{"formula": "gaseous Nb(OH)4", "case": "name: tetrahydroxoniobium", "xc": "ωB97M-V//ωB97X-D3(BJ)", "Nb 4d weight in the excess-electron MO of the relaxed anion [%]": 67, "Nb 5s weight in the excess-electron MO of the relaxed anion [%]": 29, "root-mean-square (RMS) radius of the orbital occupied by the extra electron in the geometry-optimized anion [Å]": 1.7}
{"formula": "HfCp(NMe2)3 adsorbed on fluorinated monoclinic HfO2(001), with 7.6 bridging F per nm²", "case": "coverage 0.95 per nm², intact", "xc": "r2SCAN+rVV10", "remark": "one of several forms of this termination; the surface is metastable, as it has a lower form", "energy cost of deforming the surface to its adsorbed geometry [eV]": 1.55, "distortion energy of the adsorbate, E_dist,ads [eV]": 3.67, "interaction term of the adsorption energy, with adsorbate and surface in their deformed geometries [eV]": -7.51, "nonlocal dispersion component of E_ads [eV]": -1.22}
{"formula": "Sb substituting for one Ni atom at a depth of 0.3 Å in Ni/Si-terminated NiSi(111)", "case": "antimony atom shifts off its nominal site on relaxing, crystal axes b < a < c", "xc": "rev-vdW-DF2", "perpendicular height of antimony measured from the outermost atoms of the clean surface [Å]": 1.30, "deviation of the antimony atom from the regular lattice position [Å]": 1.98, "Sb–Si nearest-neighbour distance [Å]": 2.64, "net charge on antimony (Bader partitioning) [e]": 0.02, "maximum displacement of the host atoms [Å]": 0.86}
{"formula": "an adlayer of SiF on Pt(111)", "case": "1.29 nm² cell", "xc": "RPBE//rev-vdW-DF2", "remark": "the surface itself rearranges; at best metastable in rev-vdW-DF2; may be far too high, as forms that rebuild the surface were set aside", "average formation energy per adsorbate at a coverage of 9.3 nm⁻², relative to gas-phase HF, SiH4 and H2 [eV]": -2.20, "average formation energy per adsorbate at a coverage of 10.1 nm⁻², relative to gas-phase HF, SiH4 and H2 [eV]": -2.03}
{"formula": "bare amorphous InGaZnO4 substrate", "case": "O atom (bonded to Mo, and to Ga of the surface) of intact adsorbed MoO2Cl2, adsorbed at a surface density of 0.86 × 10¹⁴ per cm²", "xc": "PBEsol ΔSCF on r2SCAN+rVV10 geometries", "remark": "not checked against measurements; one small patch, and a learned potential made the glass; partly dissociated, with a bond stretched by over 18%; at best metastable, as a reacted form is lower; less sure, as electrons probably drifted into a level that the hole pulls down", "O 1s BE shift (reference: O attached to Mo in MoO2Cl2 vapor) [eV]": -1.30}
{"formula": "the reaction Ru(PF3)5* → Ru(PF3)4* + PF3* on Ru(0001)", "xc": "harmonic transition-state theory on rev-vdW-DF2", "remark": "this method missed its lab check on barriers; the saddle is mainly another motion than the bond's breaking", "lg(k_fwd/s⁻¹) at 200 °C": 6.7, "lg(k_fwd/s⁻¹) at 300 °C": 7.5, "lg(k_fwd/s⁻¹) at 400 °C": 8.1, "log10 kb (s⁻¹ per site, unit coverages) at 300 °C": -16.9, "log10 of the reactive sticking coefficient at 300 °C": -6.5}
{"formula": "cubic Y2O3", "sg": "Ia-3", "case": "Ge on Y's site, charge +1, on the Y site with 6 O at 2.25 to 2.33 Å, atom: Y with 6 O at 2.21 to 2.54 Å, 4.0 Å from the defect", "xc": "HSE06 ΔSCF on r2SCAN geometries", "remark": "such values missed their lab check, which had only other elements", "Y 3d core-level shift relative to the same site in the perfect crystal [eV]": 0.59, "Y 3d BE shift referenced to the mean over Y sites in the pristine host [eV]": 0.56}
{"formula": "Σ75 (7-51)[11-2] symmetric tilt grain boundary in fcc Al", "xc": "r2SCAN", "remark": "this method missed its lab check", "grain-boundary energy, γGB [J/m²]": 0.560, "grain boundary expansion (excess volume per unit area) [Å]": 0.31}
{"formula": "bare Si(001)-2×1 surface", "case": "reaction SiH2(g) → SiH2* (addition to dangling bonds; the Si atom bridges the two sites) at neighbouring atoms of two dimers in one row (bare Ge and bare Ge), 2.36 nm² surface cell", "xc": "RPBE//r2SCAN+rVV10", "remark": "not checked against measurements; a state with two lone dangling bonds may have a lower, spin-polarized form; a structure isn't fully relaxed", "energy of the product relative to the separated reactants [eV]": -2.25}
{"formula": "gas-phase reaction Mo(NMe2)4 + NH3 → Mo(NH2)(NMe2)3 + HNMe2", "xc": "ωB97M-V//PBE0-D3(BJ)", "remark": "not checked against measurements", "reaction enthalpy ΔHr at T = 298 K [kJ/mol]": 19.6, "reaction Gibbs energy, ΔrG, at T = 298 K and p = 1 bar [kJ/mol]": 9, "reaction Gibbs energy, ΔrG, at T = 500 K and p = 1 bar [kJ/mol]": 0.0, "reaction Gibbs energy, ΔrG, at T = 700 K and p = 1 bar [kJ/mol]": -8}
{"formula": "dissociative electron ionisation of an isolated SbOCl molecule into SbCl⁺, atomic oxygen and 2 outgoing electrons", "xc": "B2GP-PLYP-D3(BJ)//ωB97X-D3(BJ)", "remark": "not checked against measurements", "reaction threshold energy from thermochemistry at 0 K [eV]": 12.87}
{"formula": "H3PO4-mediated Si–N bond scission in the SiCN model cluster Si(NH2)3-N(CH3)2 in water", "case": "3 additional explicit water molecules, 1 M etchant, associative mechanism", "xc": "ωB97M-V/SMD//B3LYP-D4", "remark": "this method missed its lab check; probably overstates the barrier, as another protonated group would leave first; ωB97M-V's Si-N barriers are far below those from measured etch rates", "largest free energy barrier at 25 °C measured from the reactants or any preceding minimum [kJ/mol]": 48.4, "log10 of the Eyring rate constant per bond (s⁻¹) at 25 °C and 1 M etchant": 4.3}
{"formula": "FE Hf0.5Zr0.5O2(111) (Pca2_1) between (111)-oriented rhodium plates with no voltage across them", "case": "6 cation layers thick, ordered alloy, fcc Rh strained to match the film, abrupt interfaces, single domain, polarization relative to cubic fluorite", "xc": "RPBE on r2SCAN+rVV10 geometries", "remark": "not checked against measurements", "normal component of the electric field within the film (negative if directed against the polarisation) [MV/cm]": 0.6}
{"formula": "monoclinic Ga2O3", "case": "Cl interstitial, using elemental reference phases for the atomic chemical potentials", "xc": "rev-vdW-DF2 with HSE06 band edges", "remark": "a lower state may be missing; not checked against measurements", "formation energy (EF = Eg/2) [eV]": 3.63, "ground-state defect charge for EF − EV = Eg/2 [e]": 1}
{"formula": "hydroxylated (-111) surface of monoclinic ZrO2, with 4.5 bridging OH groups per nm²", "case": "HfCl4 adsorbed on a full inhibitor layer of butanethiol (bound by BuSH + OH* → C4H9S* + H2O; 3.0 per nm²), less one molecule per cell,, 1.33 nm² supercell, gas pressure 10 Pa", "xc": "transition-state theory on HSE06-D3(BJ)//r2SCAN+rVV10", "remark": "not checked against measurements; with estimated vibrations", "base-10 logarithm of the equilibrium fractional coverage of the intact adsorbate at 250 °C, without reactions": 0.0}
{"formula": "Sc substituting for Al at the Al3Sc(111)/N-terminated TiN(111) coincidence interface", "case": "one antisite in an interface area of 0.87 nm², surface-cell ratio 1:4, relative rotation 0°, mismatch accommodated in TiN (-3.4%, -3.4%)", "xc": "PBEsol", "remark": "not checked against measurements; an idealized interface, with no sites tried inside the TiN", "energy of the solute at its most stable segregation site minus that on a substitutional site in bulk Al3Sc [eV]": -1.67}
{"formula": "reactant complex (RC) for SiCl3(CH2CH2CH3) + Si(NH2)3 → SiCl2(CH2CH2CH3) + SiCl(NH2)3 in the gas phase", "case": "doublet; second reactant: a molecular model of a K centre, which is a threefold Si with an unpaired electron; surface modeled: silicon nitride", "xc": "ωB97X-D3(BJ)", "Si–Cl distance (bond broken in the reaction) [Å]": 2.04, "Mayer bond order of the Si–Cl bond broken in the reaction": 1.15, "Si-Cl bond distance (bond that forms during the reaction) [Å]": 4.40, "Mayer bond index of the Si-Cl bond that the reaction creates": 0.00}
{"formula": "AlH2(iPr-amd) adsorbed on Al-terminated θ-CuAl2(001)", "case": "iPr-amd: N,N'-diisopropylacetamidinate", "xc": "detailed balance with unit sticking on rev-vdW-DF2", "remark": "this method missed its lab check on binding energies", "log10(k_des/s⁻¹) at 200 °C": 2.1, "log10(k_des/s⁻¹) at 300 °C": 5.5, "log10(k_des/s⁻¹) at 400 °C": 7.9}
{"formula": "gaseous Zr(CH2Ph)Cl3⁻", "case": "doublet, rearranged, anion of: (benzyl)trichlorozirconium", "xc": "ωB97X-D3(BJ)", "charge on the Zr atom from Hirshfeld population analysis (HPA) [e]": 0.44, "min. signed Hirshfeld charge on one Cl atom [e]": -0.34, "maximum Hirshfeld atomic charge q_max(Cl) [e]": -0.30, "Zr Hirshfeld spin population": 0.53, "lowest Hirshfeld atomic spin density among the Cl atoms": 0.03, "highest Cl Hirshfeld spin population": 0.04}
{"formula": "4H-SiC", "case": "Ti interstitial, M_tot = 2 μ_B at q = +2, M_tot = 3 μ_B at q = +1", "xc": "DD-r2SCAN", "generalized coordinate change ΔQ, charge states +2/+1 [amu^½ Å]": 0.77, "largest atom displacement on changing charge state, +2/+1 [Å]": 0.06}
{"formula": "(1 0 11)[010] symmetric tilt grain boundary in C11b WSi2", "xc": "PBEsol + Landauer transport", "remark": "the same calculation in r2SCAN missed its lab check on pure metals' clean boundaries; sensitive to the cell, as the crystal has few channels", "ASR (area-specific resistance) [fΩ m²]": 8.82, "mean electron reflection probability [%]": 58.4, "Landauer conductance per unit cross-sectional area [×10¹⁵ S/m²]": 0.06626}
{"formula": "gaseous ZrOCl2", "case": "name: dichlorooxozirconium", "xc": "CCSD(T)//ωB97X-D3(BJ)", "remark": "not checked against measurements", "vertical ionization energy [eV]": 11.60, "adiabatic ionization potential [eV]": 10.81, "vertical electron affinity (VEA) [eV]": 1.88, "electron affinity (adiabatic) [eV]": 2.06, "vertical photodetachment energy of the anion [eV]": 2.14}
{"formula": "bare Co(0001) slab", "case": "reaction Ru(EtCp)2 → Ru(EtCp)* + EtCp* (Ru(EtCp)2 = bis(ethylcyclopentadienyl)ruthenium) at a full inhibitor layer of acetic acid (bound by AcOH → C2H3O2* + ½ H2; 6.8 per nm²), less one molecule per cell,, 1.47 nm² supercell, gas pressure 10 Pa", "xc": "transition-state theory on r2SCAN+rVV10", "remark": "not checked against measurements; from a constrained structure, not a true saddle; the final products' energy is unknown; the inhibitors move aside, over an unknown barrier; with estimated vibrations", "log10(r_net / s⁻¹) per site at 150 °C, competing reactions neglected": -48.3, "log10(r_net / s⁻¹) per site at 250 °C, competing reactions neglected": -39.3, "log10(r_net / s⁻¹) per site at 350 °C, competing reactions neglected": -33.2}
{"formula": "tetragonal PbTiO3", "case": "Cr substituting for Ti", "xc": "G₀W₀@r2SCAN + r2SCAN relaxation energies", "remark": "less sure for a partly filled d or f shell; a charge may not be stable; the host's gap is unsure; not converged with the cell's size; not checked against measurements", "(+1/+2) level relative to the valence band maximum [eV]": 0.41}
{"formula": "H_i near the m-ZrO2(001)/a-SiO2 interface", "case": "on the a-SiO2 side, 0.9 Å from interface 1, bonds: 1 O at charge +1, 1 Si at charge -1", "xc": "TASK", "remark": "one site in one model; shallow levels aren't counted; includes a wider rearrangement of the stack; its depth differs with its charge", "equilibrium defect charge state for EF at the monoclinic ZrO2 VBM [e]": 1, "defect charge state favoured when the Fermi level sits at the conduction-band minimum of m-ZrO2 [e]": -1}
{"formula": "the aqueous equilibrium [Ce(H2O)8]³⁺ + C3H2O4²⁻ ⇌ [Ce(C3H2O4)(H2O)8]⁺", "case": "ligand, in any protonation state: malonate", "xc": "LC-ωPBE-D3(BJ)/SMD//B3LYP-D4 with no outer waters", "remark": "the same calculation in ωB97M-V/SMD missed its lab check; the method's mean absolute error on like measurements is 8.8 log units", "log K for binding at 25 °C": 9.5}
{"formula": "the gas-phase dissociative ionization e⁻ + NiF(acac) → Ni(acac) + F⁺ + 2 e⁻", "case": "acac: acetylacetonato", "xc": "PBE0-D3(BJ)//ωB97X-D3(BJ)", "remark": "not checked against measurements", "reaction threshold energy from thermochemistry at 0 K [eV]": 22.03}
{"formula": "polar orthorhombic (Pca21) HfO2 with La on 6.25% of the cation sites and F on 3.12% of the anion sites", "case": "stress-free, one quasi-random Hf30La2O62F2 cell", "xc": "r2SCAN", "remark": "not checked against measurements", "average high-frequency dielectric constant ε∞": 4.63}
{"formula": "alpha-Al2O3", "sg": "R-3c", "case": "In substituting for Al, defect charge q = 0, orientation-averaged", "xc": "PBEsol (partly with r2SCAN force constants) + T-matrix and Boltzmann transport", "remark": "the same calculation in r2SCAN missed its lab check", "lattice contribution to the thermal conductivity at 300 K with 1 × 10¹⁷ defects per cm³ [W/mK]": 36.4, "phonon thermal conductivity at 300 K and a defect density of 1 × 10¹⁸ cm⁻³ [W/mK]": 36.2, "lattice thermal conductivity κl (300 K, 1e19 defects/cm³) [W/mK]": 34.6, "lattice thermal conductivity κL (300 K, 1e20 defects/cm³) [W/mK]": 27.2, "κ_lat(300 K) at a defect concentration of 1×10²¹ cm⁻³ [W/mK]": 13.8}
{"formula": "non-crystalline In–Ga–Zn oxide with [In]:[Ga]:[Zn] = 4:1:1", "case": "H atom (neighbours In at 1.79 Å (which has 4 O), In at 2.39 Å (5 O); nearest O at 2.62 and 2.63 Å) at an O vacancy holding one H (charge +1; as H on metal; the missing O was bonded to 4 In; nearest metals In at 2.0 Å, In at 2.3 Å, In at 2.6 Å, In at 2.6 Å and In at 3.5 Å)", "xc": "LAK on r2SCAN geometries", "remark": "such values missed their lab check, which had only other elements; a learned potential made the glass", "²H quadrupolar coupling constant (C_Q) [MHz]": 0.056, "EFG tensor asymmetry": 0.10}
{"formula": "Σ19 (32-50)[0001] symmetric tilt grain boundary in hcp Hf", "xc": "LAK + Landauer transport", "remark": "the same calculation in r2SCAN missed its lab check; may depend on the cell's size", "ASR (area-specific resistance) [fΩ m²]": 1.67, "mean electron reflection probability [%]": 46.0, "Landauer conductance per unit cross-sectional area [×10¹⁵ S/m²]": 0.2758}
{"formula": "AlN(10-10), bare before modification, with each of 2.2 N per nm² replaced by 3 Br", "case": "0.93 nm² surface cell", "xc": "HSE06//r2SCAN+rVV10", "E_VBM − E_vac for the upper half of the slab [eV]": -7.29, "lowest empty level of the top half of the slab, measured from vacuum [eV]": -2.83}